{"compound": "2H-AlN", "system": "Zr-Zn pair (Zr_{Al}–Zn_{Al}), charge +1, spin 1/2, about Cs symmetry, nucleus: Zn with 4 N at 1.96 to 2.18 Å, part of the defect, 2.18 Å from the atom with the most spin", "method": "PBEsol on HSE06 geometries", "remark": "the isotropic part lacks core polarization", "a_iso(⁶⁷Zn) [MHz]": -20.1, "axial hyperfine parameter b(⁶⁷Zn) (where A∥ = a + 2b) [MHz]": 8.35}